First-principles data

According to PET-OMat-S+D3(BJ) (machine-learned potential), As substituting for Te in cinnabar-type CdTe (space group P3121) (1 in 12) has a substitution energy E_sub of 1.01 eV.

According to LDA, Cu substituting for Ni (site 2 of 2) in RuCoNi2Si8 (space group P2/m) (1 in 4) (remark: doubtful: it includes the strain energy of another functional's geometry) has a substitution energy E_sub of 1.70 eV.